Computed values

Formula & Case & Theory & Remark & Lower limit of log10 of the uptake rate on TiN(100) over that on Si3N4 (150 °C) & Lower limit of log10 of the uptake rate on TiN(100) over that on Si3N4 (250 °C) & Lower limit of log10 of the uptake rate on TiN(100) over that on Si3N4 (350 °C) & Upper limit of log10 of the uptake rate on TiN(100) over that on Si3N4 (150 °C) & Upper limit of log10 of the uptake rate on TiN(100) over that on Si3N4 (250 °C) & Upper limit of log10 of the uptake rate on TiN(100) over that on Si3N4 (350 °C) \\
\hline
bare TiN(100) substrate compared with an amorphous Si3N4 substrate exposing 4.3 NH2 and 4.3 NH sites per nm² & initial uptake of tricarbonyl(2,3-dimethylbutadiene)ruthenium after the inhibitor acetylacetone (enol) (100 Pa; a layer with a one-molecule gap in each cell wherever it stays), precursor supplied at 10 Pa & transition-state theory on r2SCAN+rVV10 (no better than guessing on published processes) & this method missed its lab check on sticking probabilities; first steps on ideal surfaces, not a film's selectivity; one patch of a glass that a learned potential made; the limits are for a further step that takes 1 s or no time; the slab has a lower form; this approach missed its lab check on selectivity; uptake on TiN(100) may be too low & 0.1 & -3.0 & -5.0 & 2.6 & 1.6 & 1.0 \\